amorphous InGaZnO4 (cooled at 3 K/ps), Ga atom (bonded to 5 O; 2.53 Å from the defect) at interstitial H (charge +1; as a hydroxyl; nearest metals Ga at 2.5 Å, Ga at 2.5 Å, In at 2.7 Å, In at 2.7 Å and In at 3.0 Å) by HSE06 on r²SCAN geometries (remark: such values missed their lab check; a learned potential made the glass) => ⁷¹Ga quadrupolar coupling constant C_Q -11.0 MHz
hcp Ru(10-10) with a flat, clean surface, cut with its top layer 0.78 Å above the next, 92 Å² surface cell by DFT-r2SCAN (remark: not checked against measurements) => fraction of reflected electrons with conserved in-plane wavevector 1, interband reflection probability of electrons 0.47
clean TiN (100) facet, reaction AlMe3 → C3H8Al* + H* (by C-H scission, with the H going to the surface's N; AlMe3 = trimethylaluminium), 1.16 nm² cell by r²SCAN+rVV10 (remark: not checked against measurements; the product is barely a minimum) => adsorbed-product state energy with respect to the isolated reactants -0.67 eV
monoclinic hafnium oxide [P2_1/c, #14], (C_O + v_O) complex, charge -1, spin 1/2, on the O site with 4 Hf at a mean 2.20 Å and the O site with 3 Hf at a mean 2.08 Å, about C1 symmetry, nucleus: O with 4 Hf at 2.10 to 2.26 Å, 2.1 Å from the atom with the most spin by PBEsol on HSE06 geometries => Fermi contact hyperfine coupling a_iso of ¹⁷O -7.63 MHz, anisotropic part b of the ¹⁷O hyperfine interaction (A∥ = a_iso + 2b) -1.62 MHz, ¹⁷O quadrupolar coupling constant CQ -0.78 MHz, ∫(ρ↑ − ρ↓) dV over the atom's Voronoi cell 0.012 electrons
HCl adsorbed on the Mo (110) facet by rev-vdW-DF2 (remark: some starts fell apart, so it may be short-lived) => minimum adsorbate–surface Cl–Mo distance 2.67 Å, Cl-H bond length of the adsorbed species 1.31 Å
clean Si(111)-2×2 with adatoms, band of the bend of SiH bonded to four Si (2 modes per cell) at the reacting site after the step BH3(g) → BH2* + H* (at an adatom and the nearest rest atom (bare Si and bare Si)), 1.5 nm² cell by r²SCAN+rVV10 (remark: the product may have lower forms) => harmonic vibrational frequency (intensity-weighted average) 573 cm^-1, harmonic wavenumber ν̃ of the deuterated analogue (D instead of H) 421 cm^-1
amorphous SiO2 with an areal fluorine density of 4.1 atoms/nm², etch step (*O)2SiF2 + HF(g) → (*O)SiF3 + *OH (HF breaking the Si-O back bond), at the Si that starts bonded to F at 1.56, F at 1.58, O at 1.60 and O at 1.61 Å, whose 1.61 Å bond breaks, 1.45 nm² cell by transition-state theory on HSE06-D3(BJ)//r²SCAN+rVV10 with a CCSD(T) cluster correction (remark: r2SCAN+rVV10 missed its lab check on barriers; one patch of a glass that a learned potential made; one site of one small amorphous model; the surface is metastable, as it has a lower form) => log10 of the reaction rate per free site in s⁻¹ from the gas phase at 1 Torr and 25 °C -13.8, log10 of the reaction rate per free site in s⁻¹ from the gas phase at 1 Torr and 250 °C -6.9, log10 of the reaction rate per free site in s⁻¹ from the gas phase at 1 Torr and 600 °C -3.2, log₁₀ of the surface reaction rate constant k (s⁻¹) from the adsorbed state at 25 °C -7.0, log₁₀ of the surface reaction rate constant k (s⁻¹) from the adsorbed state at 250 °C 1.1